DFT results

According to PET-OMat-S (machine-learned potential), Al1 Cu1 Mo2 [P4/mmm] has a lowest optical phonon at the zone centre (negative if imaginary) of 116.9 cm⁻¹.